Calculated properties

We ran WC on a neutral oxygen vacancy defect (site 2 of 4) in Li1 Ni1 O7 P2 (space group No. 5) (33-site supercell) and found that its mean density of states in a window of roughly ±0.4 eV centred on E_F is 0.309 states/eV per atom, its DOS spin polarization near E_F is -63.92 %, its net magnetic moment of the simulation cell (spin only) is 4.985 μ_B and its largest on-site spin moment is 1.675 μ_B.